Computed values

Calculations on the Ca$_2$BaP$_2$ (10$\bar{1}$2) surface (P$\bar{3}$m1) with r2SCAN+rVV10 yield a surface formation energy of 0.7 J/m^2.

Calculations on Cr$_5$AgS$_8$ (Cm) with r2SCAN yield a heat of formation of -0.9 eV atom⁻¹.

With r2SCAN+rVV10, we obtain for Tc$_2$Nb$_3$ (P4/mmm) a shear modulus of 106.1 GPa and a modulus of elasticity of 277 GPa.

With r2SCAN+DMFT at 600 K with a fixed double counting, paramagnetic, we obtain for Fe$_{20}$Mg$_3$B$_6$ (Fm$\bar{3}$m) a band gap of the paramagnetic state from DMFT of 0.0 eV, a largest equal-time local moment along one axis in DMFT of 2.05 μ_B and a maximum persistent local moment μ$_{loc}$ (one Cartesian component, paramagnetic DMFT) of 1.10 μ_B.

Calculations on CaLa2Se4 (I-42d) with G₀W₀@r2SCAN (with r2SCAN's spin-orbit coupling added) yield a calculated E$_g$^dir (G0W0+SOC) of 3.02 eV and a calculated energy of the minimum direct gap above E$_g$ in G₀W₀ with SO coupling of 0.00 eV.

Calculations on the In$_2$TeS$_2$ (101) surface (I4$_1$md) with r2SCAN+rVV10 (remark: may be polar) yield a surface formation energy of 0.6 J/m^2.

Calculations on CsBaBr3 (R3c) with HSE06 yield a calculated band gap of 5.6 eV.

Calculations on CoNbSi (Pnma) with r2SCAN yield a magnetic moment per atom of 0.0 Bohr magnetons per atom.

With r2SCAN, we obtain for RuCa$_2$H$_4$ (Cmcm) a magnetic moment per atom of 0.0 Bohr magnetons per atom.

With r2SCAN, we obtain for Mg2RuO4 (P4122) a calculated density of 4.70 g/cm^3, a decomposition energy ΔE$_d$ (compound minus competing phases) of 36 meV/atom and an E$_{coh}$ per atom of 5.19 eV atom⁻¹.

With HSE06, we obtain for ordered Mg$_{0.5}$Zn$_{0.5}$Se$_{0.5}$S$_{0.5}$ (P3m1) a calculated smallest direct band-gap energy E$_g$,dir of 3.13 eV.

Calculations on PtLa$_2$Si$_3$ (P6/mmm) with r2SCAN yield an average volume per atom of 22 Å3/atom.

With r2SCAN, we obtain for the Ti$_4$InN$_3$ (10$\bar{1}$0) surface (P6$_3$/mmc) a vacuum work function of 3.4 eV.

Calculations on ordered ZnSe$_{0.8}$S$_{0.2}$ (R3m) with r2SCAN+rVV10 yield an average volume per atom of 22 Å3/atom.

Calculations on ZnAg$_2$SiTe$_4$ (I$\bar{4}$) with HSE06+D3 yield a bulk modulus calculated with the HSE06 hybrid functional of 53 GPa, a HSE06 shear modulus G of 17 GPa, a HSE06 Young's modulus of 46 GPa, a mean sound velocity v$_m$ of 1.898 km/s and a modulus of rigidity for the most compliant shear plane and direction of 9.7 GPa.

With r2SCAN, we obtain for the (061) face of TmMn₄Si₂ (Cmmm) a surface formation energy of 1.8 J/m^2.